DFT results

According to PET-OMat-S (machine-learned potential), SrMgPH (P6̄m2) has a Hill shear modulus of 30.81 GPa, a VRH Young's modulus of 76.52 GPa, a frequency of the highest optical mode at Γ in the computed cell of 841.9 cm-1, a VRH Poisson's ratio of 0.242, a longitudinal acoustic velocity (polycrystalline average) of 5.318 km/s and a polycrystalline transverse sound velocity of 3.103 km/s.
According to MACE-MPA-0 (machine-learned potential), Ta₈CuAuGa₂ (P42₁2) (m/n superlattice, m = 2, n = 2) has a Hill shear modulus of 55.57 GPa, a VRH Young's modulus of 153.0 GPa, a VRH Poisson's ratio of 0.377, a longitudinal acoustic velocity (polycrystalline average) of 4.327 km/s, a polycrystalline transverse sound velocity of 1.924 km/s and a Debye temperature (elastic) of 251.2 K.
According to PET-OMat-S (machine-learned potential), ScTiGa (P4/nmm) has a Hill shear modulus of 32.31 GPa, a VRH Young's modulus of 85.62 GPa, a stiffness matrix element C11 of 106.0 GPa, a stiffness matrix element C12 of 86.05 GPa, a stiffness matrix element C13 of 49.72 GPa and a stiffness matrix element C33 of 151.2 GPa.
According to SevenNet-l3i5 (machine-learned potential), Zr3N (R-3c) has a Hill shear modulus of 46.82 GPa, a VRH Young's modulus of 126.0 GPa, a stiffness matrix element C11 of 192.4 GPa, a stiffness matrix element C12 of 96.65 GPa, a stiffness matrix element C13 of 108.8 GPa and a stiffness matrix element C33 of 214.4 GPa.
According to PET-OMat-S (machine-learned potential), Ti₂Tc₂NiPdAl₂ (P4̄m2) (m/n superlattice, m = 1, n = 1) has a Hill shear modulus of 88.57 GPa, a VRH Young's modulus of 228.0 GPa, a VRH Poisson's ratio of 0.287, a longitudinal acoustic velocity (polycrystalline average) of 6.292 km/s, a polycrystalline transverse sound velocity of 3.439 km/s and a Debye temperature (elastic) of 472.0 K.
At the SevenNet-l3i5 (machine-learned potential) level, Sr₂SiGeO₆ (Pmma) (m/n superlattice, m = 2, n = 2) shows a Hill shear modulus of 114.6 GPa, a VRH Young's modulus of 283.9 GPa, a VRH Poisson's ratio of 0.238, a longitudinal acoustic velocity (polycrystalline average) of 7.627 km/s, a polycrystalline transverse sound velocity of 4.470 km/s and a Debye temperature (elastic) of 668.2 K.
At the PET-OMAD-S (machine-learned potential) level, Cs2Zn2AsP (P-3m1) (2 + 2 superlattice) shows a Hill shear modulus of 23.87 GPa, a VRH Young's modulus of 57.83 GPa, a VRH Poisson's ratio of 0.211, a longitudinal acoustic velocity (polycrystalline average) of 3.664 km/s, a polycrystalline transverse sound velocity of 2.217 km/s and a Debye temperature (elastic) of 238.5 K.
At the DFT-r2SCAN level, SrLiP (P6̄m2) shows a Hill shear modulus of 32.21 GPa, a VRH Young's modulus of 78.17 GPa, a stiffness matrix element C11 of 105.8 GPa, a stiffness matrix element C12 of 26.53 GPa, a stiffness matrix element C13 of 10.07 GPa and a stiffness matrix element C33 of 105.0 GPa.